First-principles data

rigid-ion Morse (force field) run on TiSiO4 [Cmmm], +1.6% biaxial strain in the (001) plane, other dimensions held finished: total energy per atom referenced to zero strain = 8.212 meV atom⁻¹, mean in-plane normal stress in the tension-positive convention = 8.334 GPa